DFT results

formula, theory, shortest bond from adsorbate Co to surface Si [Å], shortest bond from adsorbate Co to surface Co [Å], longest Co-C bond length within the adsorbate [Å], C-H bond length within the adsorbate [Å], C-C bond length within the adsorbate [Å]
Co(CH2CHCH2) surface species on a CoSi2(111) slab with silicon termination, rev-vdW-DF2, 2.32, 2.65, 2.12, 1.09, 1.42